Task: estimate the r2SCAN result for a Zn atom (bonded to 4 O; to 5 O without the defect; 2.44 Å from the defect) at an O vacancy holding one H (charge +1; as H on metal; the missing O was bonded to 2 Ga and 1 Zn; nearest metals Ga at 1.9 Å, Zn at 2.4 Å, Ga at 2.9 Å, Ga at 3.0 Å and In at 3.5 Å) in amorphous InGaZnO4 (remark: such values missed their lab check; a learned potential made the glass).
Answer: C_Q(⁶⁷Zn) 26.7 MHz and asymmetry parameter η of the electric field gradient tensor 0.16